BEEF-vdW on rev-vdW-DF2 geometries gives an ordered monolayer of the alkene C12H7F17 (Si-H* + R-CH=CH2 → Si-CH2CH2R*, R = 1H,1H,2H,2H-perfluorodecyl) on H:Si(100)-(2×1) with one Si–H bond per dimer atom (areal density 2.26 nm⁻², 2-molecule supercell) (remark: not checked against measurements) an energy change per molecule on reaction of the gas with the uncoated surface (negative if energy is released) of -2.08 eV.
DFT-PBEsol gives SrTiO3 (perovskite, 4 f.u. cell, 1 Zr in place of Ti) (epitaxial (001) film, +3% misfit strain, single-domain P1 phase, pseudocubic frame with a ≤ b, at 0 K and constant strain) (remark: the same calculation in r2SCAN+rVV10 missed its lab check; for one orientation of the dopants; seems to include a switch that may be irreversible; the cell is polar, so this may be a frozen ferroelectric's response; omits the quantum motion that keeps real SrTiO3 non-polar) an out-of-plane differential permittivity averaged over fields from −1 to +1 MV/cm of 127, a through-thickness polarization induced by a 1 MV/cm field (polarity with the weaker response) of 6.67 μC cm⁻² and an electrostatic energy density stored at 1 MV/cm in the dielectrically stiffer direction along the film normal of 2.90 J/cm³.
LAK on r2SCAN geometries predicts that an O atom (bonded to 2 In, 1 Ga and 1 Zn; 3.10 Å from the defect) at an O vacancy (charge 0; the missing O was bonded to 2 In and 1 Ga; nearest metals Ga at 1.2 Å, In at 1.8 Å, In at 2.6 Å, Ga at 3.3 Å and Zn at 3.6 Å) in low-density amorphous InGaZnO4 (5.53 g/cm³) (remark: such values missed their lab check; a learned potential made the glass) has a ¹⁷O quadrupolar coupling constant C_Q of -2.94 MHz.
r2SCAN+rVV10 gives a surface O atom (bonded to Si, and to Zr of the adsorbate; 0.1 Å above the adsorbate-free surface's top heavy atom) beside reacted Zr(NEt2)4 (turned into C16H42N4Zr (with H2 from the slab, on O)) on OH-terminated α-cristobalite SiO2(101) bearing 4.9 single Si–OH groups per square nanometer (areal coverage of 0.61 per square nanometer) (remark: other products may be lower) a bond distance R(O–Si) of 1.60 Å and a r(O_surf–Zr_ads) of 2.04 Å.
r2SCAN-D4//ωB97X-D3(BJ) predicts that gaseous CF3COF (name: trifluoroacetyl fluoride) (remark: not checked against measurements) has an anion VDE of 1.90 eV.
LAK + Landauer transport gives C solute at the (10-11)[1-210] STGB in hcp Ru (interstitial occupancy, solute areal density of 1.52×10¹⁴ cm⁻²) (remark: the same calculation in r2SCAN missed its lab check on pure metals' clean boundaries; may not be converged) a ΔRA relative to the clean boundary of 0.123 fΩ m², a RA product of 0.411 fΩ m², an average electron reflection coefficient of 40.1 % and a Landauer conductance divided by cross-sectional area of 0.9754 ×10¹⁵ S/m².
B3LYP-D4/C-PCM predicts that the first transition state in the aqueous cleavage of the Si-H bond of SiH(SiH3)2-H (a cluster model of silicon) by HF2⁻ (1 further explicit water, etchant at 1 mol/L, associative path; at this point: Si-F forms) has a Si–H(leaving group) distance of 1.539 Å, an imaginary frequency magnitude of 90 cm-1, a forming Si–F bond distance of 2.177 Å and a forming bond–leaving group bond angle of 178 degrees.
r2SCAN ΔSCF gives a C-for-Si substitution (CSi) in β-silicon nitride (P63/m) (charge 0, atom: N with 3 Si at 1.72 to 1.73 Å, 3.2 Å from the defect) (remark: such values missed their lab check) a ΔEB(N 1s) relative to the same site in the perfect lattice of -0.13 eV, a ΔEB(N 1s) relative to the perfect-crystal N site average of -0.03 eV, an initial-state N 1s binding-energy shift with respect to the corresponding site in the pristine crystal of -0.17 eV and a screening contribution to the N 1s binding-energy shift with respect to the corresponding site in the pristine crystal of 0.04 eV.